MgZn3Si2O8 (Cm) by HSE → mean distance from Mg to its 4 nearest neighbours 2.044 Å, mean distance from Zn to its 4 nearest neighbours 2.065 Å
MgGeP2O8 (#12), +1% uniaxial strain along [001] by SevenNet-0+D3(BJ) (machine-learned potential) → energy relative to the unstrained cell 0.362 meV/atom, uniaxial stress, positive in tension 1.088 GPa
TiBiS2 (P-6m2) by GGA-PBEsol → bulk modulus 76 GPa
KAlS2 (#40) by GGA-PBEsol → mean electron mass 0.37 electron masses
SrZnBiH (P3m1) by LDA → volume 20.9 Å³ per atom
Cu2ZnSnS4 (#121) by r²SCAN0 → calculated band gap 2.03 eV
Hf3AgGa2 (#123) by optPBE-vdW → volume 18.8 Å³ per atom
MgGeAs2 (I-42d), at 4.5 GPa by r²SCAN → volume 23.1 Å³ per atom